With MACE-MPA-0 (machine-learned potential), we obtain for the neutral v_C defect (site 1 of 3) in ordered Hf0.25Ti0.75MoC2 [P2/m] (32-atom cell, μi = μi(pure element)) a formation energy of -0.7 eV. With GGA-PBEsol, we obtain for a neutral Ru-on-Mn antisite in Mn2RuC6N6 [P-31m] (30-atom cell, from the pure elements) a formation energy of 2.1 eV. Calculations on the neutral v_B defect in TiMoB4 [P6/mmm] (24-atom cell, μi = μi(pure element)) with r2SCAN-L yield a formation energy of 0.6 eV. With r²SCAN, we obtain for the neutral v_In defect in Au6In2Sn [C2/m] (27-atom cell, μi = μi(pure element)) (remark: doubtful: it includes the strain energy of another functional's geometry) a formation energy of 0.7 eV. Calculations on the neutral C_i defect in LaRh6Se8 [R-3] (30-atom cell, μi = μi(pure element)) with r2SCAN+SOC (remark: doubtful: it includes the strain energy of another functional's geometry) yield a formation energy of 2.6 eV. Calculations on the neutral H_i defect in Ti5C3P2 [R-3m] (40-atom cell, μi = μi(pure element)) with GGA-PBEsol yield a formation energy of 0.4 eV. Calculations on the neutral v_Hf defect (site 3 of 4) in ordered Hf1.5Ti0.5CN [C2/m] (48-atom cell, μi = μi(pure element)) with r2SCAN+SOC (remark: doubtful: it includes the strain energy of another functional's geometry) yield a formation energy of 2.5 eV. Calculations on a neutral Ba vacancy (site 2 of 2) in Ba8Sb5Te [I-4] (28-atom cell, from the pure elements) with r²SCAN yield a formation energy of 4.0 eV. Calculations on the neutral v_Ag defect (10-fold site) in Ag5F3Br2 [C2/m] (30-atom cell, μi = μi(pure element)) with r²SCAN yield a formation energy of 0.7 eV. Calculations on a neutral Sr vacancy in BaSrPdAg [F-43m] (32-atom cell, from the pure elements) with HSE (remark: doubtful: it includes the strain energy of another functional's geometry) yield a formation energy of 1.2 eV. Calculations on the neutral v_Sn defect (site 4 of 4) in Sn5Ge7 [P2] (supercell size: 24 atoms, chemical potential limit: Sn-rich) with PET-OMAD-S (machine-learned potential) yield a formation energy of 2.3 eV. Calculations on a neutral O interstitial in Ga5N2As3 [C2] (30-atom cell, from the pure elements) with MS-PBEl (remark: doubtful: it includes the strain energy of another functional's geometry) yield a formation energy of -0.9 eV. Calculations on a neutral Sn vacancy (site 2 of 2) in In12GaSn3 [P4/mmm] (32-atom cell, from the pure elements) with GGA-PBEsol yield a formation energy of 0.4 eV. Calculations on the neutral Au_Pd defect (site 2 of 3) in Pd5AuAl6 [P2/m] (24-atom cell, μi = μi(pure element)) with GGA-PBEsol yield a formation energy of 1.1 eV. Calculations on the neutral S_i defect in La6GeAs3S2 [P-1] (36-atom cell, μi = μi(pure element)) with PET-OMat-S (machine-learned potential) yield a formation energy of -0.5 eV. Calculations on a neutral Ni vacancy (4-fold site) in Pt2Ni3B2 [C2/m] (35-atom cell, from the pure elements) with PET-OMat-S (machine-learned potential) yield a formation energy of 0.8 eV.